Simulation summary

Crystal; Symmetry; Case; Functional; Calculated band gap [eV]; observed
β-Ga2Se3; Cc; (010) surface, 5.8 Å film; PBEsol; 1.37; bulk Ga2Se3 (β, Cc): band gap 2.04 eV (77 K, indirect, electroabsorption)
Cd2SnO4; -; (010) film, about 10 Å thick, with Mg for the outermost Cd; HSE06@PBE; 2.71; -
cadmium germanium nitride (CdGeN2); -; (11-20) film, around 8 Å in thickness, indices relative to the ordered structure's axes, outermost Cd exchanged for Hg; PBE; 0.33; -
ZnGeBr6; R3; sheet, layer count 5; LDA; 1.15; -